{"formula": "amorphous In-Ga-Zn oxide (In:Ga:Zn = 2:1:1)", "case": "O atom (bonded to 2 In, 1 Ga and 1 Zn; 2.78 Å from the defect) at an O vacancy with one H 2.3 Å away (charge -1; as H on metal; the missing O was bonded to 1 In and 2 Ga; the metals nearest to the vacant site are Ga at 1.7 Å, In at 1.7 Å, Ga at 2.2 Å, Zn at 3.2 Å and In at 3.2 Å)", "xc": "HSE06 on r²SCAN geometries", "remark": "such values missed their lab check; a learned potential made the glass; it may ionize in a larger cell; metals trap two of the electrons, and in HSE06 such forms are almost never as stable as charge +1", "electric quadrupole coupling constant C_Q of the O-17 nucleus [MHz]": -2.45}
{"formula": "monoclinic ZrO2", "sg": "P21/c", "case": "Ta on Zr's site next to interstitial H, charge -1, spin 1/2, about C1 symmetry, nucleus: O with 3 Zr at 2.15 to 2.20 Å, 1 H at 2.25 Å and 1 Ta at 2.25 Å, 2.25 Å from the atom with the most spin", "xc": "r²SCAN on HSE06 geometries", "electric quadrupole interaction constant eQV_zz/h of O-17 [MHz]": 0.93, "integrated spin magnetization in the atom's Voronoi volume [electrons]": 0.020}
{"formula": "gaseous CF3CHF", "case": "name: 1,2,2,2-tetrafluoroethyl radical", "xc": "G0W0@ωB97X-D3(BJ)//ωB97X-D3(BJ)", "remark": "not checked against measurements", "binding energy of occupied level 7 counted down from the HOMO, degenerate levels counted once [eV]": 18.2, "binding energy of occupied level 8 counted down from the HOMO, degenerate levels counted once [eV]": 19.0, "binding energy of occupied level 9 counted down from the HOMO, degenerate levels counted once [eV]": 20.6, "binding energy of occupied level 10 counted down from the HOMO, degenerate levels counted once [eV]": 20.9, "binding energy of occupied level 11 counted down from the HOMO, degenerate levels counted once [eV]": 22.9, "binding energy of occupied level 12 counted down from the HOMO, degenerate levels counted once [eV]": 25.5}
{"formula": "alpha-quartz silicon dioxide", "case": "Ge–Na complex (Ge_Si–Na_i), total magnetic moment 0 μB for q = +1 and 1 μB for q = 0, metastable configuration at q = 0", "xc": "hybrid DFT (HSE06)", "remark": "one charge is never the lowest (negative U); such energies were too low in their lab check", "vertical optical transition energy for electron ionization at q = 0 [eV]": 4.29, "classical (Franck-Condon) emission energy for radiative hole capture at charge 0 [eV]": 3.53}
{"formula": "4H-SiC", "sg": "P63mc", "case": "Al on Si's site next to vanadium (V, which isn't a vacancy) on Si's site, in its lowest form at each charge", "xc": "hybrid DFT (HSE06)", "remark": "not checked against measurements", "lowest eigenvalue of the elastic dipole tensor in charge state -1, with the Fermi level at the VBM (positive for lattice expansion) [eV]": 9.0, "median eigenvalue of Pij for q = -1 and EF = Ev (positive = lattice expansion) [eV]": 10.2, "P1 in the -1 charge state for EF = Ev (elastic dipole principal values ordered P1 ≥ P2 ≥ P3, positive for dilatation of the crystal) [eV]": 13.3}
{"formula": "titanium-doped Hf0.5Zr0.5O2 in the polar Pca2_1 phase, Ti on 12.5% of cation sites", "case": "(001)-oriented film at -2% biaxial strain, single Hf14Zr14Ti4O64 special quasirandom structure", "xc": "DFT (LDA)", "remark": "not checked against measurements", "tr(ε^S)/3 (static, relative)": 24.0, "ε⊥ (static, normal to the film plane, fixed strain)": 24.7, "ε∞ (mean)": 5.64, "ε11^S (static, a = long axis)": 21.4, "static dielectric tensor component ε22 at constant strain": 25.9, "ε33^S (static, polar axis c)": 24.7}
{"formula": "SiO2 on (001) silicon (model 4)", "case": "Si atom (bonded to 1 F at 1.57 Å and 3 O at 1.61 to 1.62 Å; bonded to the added F; 3.4 Å into the amorphous SiO2 from the interface) at a Si dangling bond (backed by three O) with added F (charge 0; 2.6 Å into the amorphous SiO2 from the interface) in a stack", "xc": "hybrid DFT (HSE06)", "remark": "one small model of the interface", "silicon partial atomic charge (IAO scheme, ground state) [e]": 1.90}
{"formula": "parallel bilayer of GaSe-type AlSe on GaSe in AbbA AbbA stacking", "case": "sites labeled bottom to top, uppercase for anions and lowercase for cations, strained to the same lattice parameter", "xc": "rev-vdW-DF2", "remark": "not checked against measurements", "potential step (top vacuum minus bottom vacuum) [mV]": 19.4}
{"formula": "atomic I adsorbed on Ru(0001) precovered with 1.3 cod per nm²", "case": "1.59 nm² cell, cod: 1,5-cyclooctadiene", "xc": "optB88-vdW//rev-vdW-DF2", "remark": "the same calculation in rev-vdW-DF2 missed its lab check on clean surfaces; the clean surface's cell may differ in width", "change in adsorption energy relative to the clean surface (positive = weaker binding) [eV]": 0.02}
{"formula": "polar Pca2₁ Hf0.5Zr0.5O2 containing Zn on 3.12% of cation sites together with compensating O-site vacancies on 1.56% of O sites", "case": "coherent with the (001) plane of the polar phase at 0% biaxial strain, in its own most stable orientation, one SQS supercell (Zr16Hf15ZnO63)", "xc": "HSE06 on r²SCAN+rVV10 geometries", "remark": "not checked against measurements", "HOMO energy relative to the polar Pca2_1 film, anion-aligned [eV]": 0.00, "anion-aligned conduction band edge, with the polar Pca21 film's conduction band edge as zero [eV]": 0.00}
{"formula": "reaction Ir(EtCp)(CO)2* → Ir(CO)2* + (EtCp)* on Ir(111) precovered with 5.6 CO per nm²", "case": "surface cell area 1.61 nm²", "xc": "rev-vdW-DF2", "remark": "this method missed its lab check on clean surfaces' barriers", "activation energy from the adsorbed reactant [eV]": 0.25}
{"formula": "perovskite KTaO3", "case": "(110) film at -2% biaxial strain, space group Amm2, pseudocubic axes a ≤ b", "xc": "DFT (PBEsol)", "remark": "the same calculation in PBEsol on the r2SCAN+rVV10 structure missed its lab check", "optical dielectric constant ε_opt (E ∥ a)": 5.45, "relative permittivity at optical frequencies for E ∥ b": 5.45, "ε∞ (E ∥ c)": 5.39}
{"formula": "clean InP(001)-2×4 with heterodimers", "case": "reaction NH3(g) → NH2* + H* (dissociative adsorption; NH2 goes to the In atom and H to the P atom) at the two atoms of one dimer (bare In and bare P), 2.77 nm² supercell", "xc": "transition-state theory on RPBE//r²SCAN+rVV10", "remark": "r2SCAN+rVV10 missed its lab check on barriers", "log10(r/s⁻¹) per free site from the gas at 1 Torr and 400 °C": -3.5, "log10(r/s⁻¹) per free site from the gas at 1 Torr and 550 °C": -2.3, "log10(r/s⁻¹) per free site from the gas at 1 Torr and 700 °C": -1.4, "log10 of the rate constant (s⁻¹) for reaction from the adsorbed state at 400 °C": 3.3, "log10 of the rate constant (s⁻¹) for reaction from the adsorbed state at 550 °C": 4.9, "log10 of the rate constant (s⁻¹) for reaction from the adsorbed state at 700 °C": 6.0}
{"formula": "Sc_Ni in NiSi(111) (Ni/Si-terminated, site depth 1.7 Å)", "case": "lattice constants ordered b < a < c, scandium displaced from the site upon relaxation", "xc": "BEEF-vdW on rescaled rev-vdW-DF2 geometries", "remark": "the same calculation in rev-vdW-DF2 missed its lab check on pure metals; a host atom moved far off its site; metastable, as a structure with a displaced host atom lies lower", "E_f(Sc_Ni) vs. solid Sc and FM bulk Ni [eV]": 0.37}
{"formula": "hydroxyl-covered monoclinic HfO2(001) with a bridging OH density of 7.6 × 10¹⁴ cm⁻²", "case": "N atom (in C4H12HfN2; bonded to 2 C and Hf) of the adsorbed product of the step O-H* + O-Hf(NMe2)3* → (O)2Hf(NMe2)2* + HNMe2 (earlier: Hf(NMe2)4 binds at O-H and loses NMe2 as HNMe2), at a coverage of 0.95/nm²", "xc": "PBEsol ΔSCF on r²SCAN+rVV10 geometries", "remark": "not checked against measurements; the product may have lower forms", "N 1s CLS vs. the N site with one Hf and 2 C as bonded neighbours in gas-phase TDMAHf [eV]": -0.08}
{"formula": "ordered Hf0.5Zr0.5O2", "sg": "Pc, #7", "case": "Mg–Ta complex (MgHf–TaHf), polar orthorhombic phase, Hf and Zr in alternate (001) planes, charge 0, spin 1/2, about C1 symmetry, nucleus: Zr with 7 O at 2.02 to 2.28 Å, 2.28 Å from the atom with the most spin", "xc": "DD-PBE0 on HSE06 geometries", "remark": "the isotropic part lacks core polarization", "axial hyperfine parameter b of ⁹¹Zr (defined by A∥ = a + 2b) [MHz]": -0.20}